Calculated properties

Crystal, Symmetry, Functional, Cell volume per atom [Å3/atom]
tetragonal Rb2NbSeCl5, "I4mm, no. 107", PBEsol, 28.3